First-principles data

Calculations on Cu4NiSi2S7 [P1] with GGA-PBEsol yield a mean density of states in a window of roughly ±0.4 eV centred on EF of 0.450 states/eV per atom, a near-EF spin polarization of -17.62 % and a largest local magnetic moment (spin contribution) of 0.674 μ_B.